[PBE] Ag2SiTeO6 in R3, No. 146, bismuth substitutional on silicon, 1-in-4 replacement (remark: doubtful: it includes the strain energy of another functional's geometry): substitutional energy = 5.81 eV
[PBEsol] WMoSi4 in C2/m, No. 12, (100) face, 15.6 Å thick film: electron work function = 4.52 eV